ZnInPS (space group R3m) by GGA-PBEsol (remark: doubtful) → static k value 12.1
NaLa2TaS6 (space group P21/c) by GGA-PBEsol (remark: doubtful) → static k value 34.0
ordered In0.2Ga0.8N (space group R3m) by GGA-PBEsol (remark: doubtful) → static k value 11.8
K2MgGeSe3S (space group Cm) by r²SCAN → static k value 7.9
MgCdZn2Te2S2 (space group Cm) by r²SCAN → static k value 9.5
ordered MgSe0.75Te0.25 (space group Cm), ε_[010] = +0.5%, uniaxial by r²SCAN → static k value 7.0
BaSr2Tl3S3Cl3 (space group Cm), +2% biaxial strain in the (001) plane, other dimensions held by r²SCAN → static k value 10.5
Ba4N2HCl (space group R-3m) by GGA-PBEsol (remark: doubtful) → static k value 92.7
K2AgSb (space group Cmcm), ε_[100] = -1.5%, uniaxial by GGA-PBEsol (remark: doubtful) → static k value 12.0
Li2TlPO4 (space group I-42m) by r2SCAN+D4 → static k value 12.5
SiN2 (space group Pa-3), ε_[110] = +0.5%, uniaxial by r²SCAN → static k value 10.7
YLu3O8 (space group Cm) by r²SCAN → static k value 10.8
CsGaPH (space group P3m1) by GGA-PBEsol → static k value 11.6
KInO2 (space group P6_3/mmc) by r2SCAN+D3(BJ)-ATM → static k value 9.3
CsAgBr2 (space group R-3m) by GGA-PBEsol → static k value 9.2
Be4S3O (space group P-43m) by GGA-PBEsol → static k value 8.5